Calculated properties

compound, symmetry, system, theory, result
VNiP8, P-31c, "double counting: fixed, bands: r2scan, kelvin: 600", "r²SCAN+DMFT at 600 K with a fixed double counting, paramagnetic", "computed paramagnetic-phase band gap from dynamical mean-field theory 0.0 eV; effective mass enhancement from dynamical mean-field theory 1.50; γ_DMFT per f.u. 18.0 mJ/(mol K²); DMFT long-time local moment along one axis in the paramagnetic state, maximum over sites 0.61 μ_B; maximum root-mean-square z component of the instantaneous local moment in DMFT 1.89 μ_B"
Ni2HfZrS6, P3m1, -, r²SCAN+rVV10, formation energy per atom -1.2 eV atom⁻¹
K2MnO4, Pnma, -, a test of r²SCAN+U's magnetic order (no splitting calculated), average altermagnetic spin splitting (HSE06) 0.000 eV
Ti4Mn5Al, P4/m, -, r²SCAN, formation energy per atom -0.2 eV atom⁻¹
Ag2CdO4, I41/a, -, r²SCAN, formation energy per atom -0.5 eV atom⁻¹
K3Nd2Sb3, C2/m, -, r²SCAN+rVV10, formation energy per atom -0.9 eV atom⁻¹
LiScO2, I41/amd, -, the RPA on formation and cohesion (on r²SCAN's orbitals), formation energy E_f at the RPA level -3.28 eV atom⁻¹; RPA cohesive energy 5.85 eV atom⁻¹
(11-22) CdI2-type CoBr2 surface, -, -, r²SCAN+rVV10, γ_surf 0.4 J/m2